Simulation summary

HSE gives BaZnCdGa2 in Imm2 an enthalpy of formation of -0.4 eV/atom.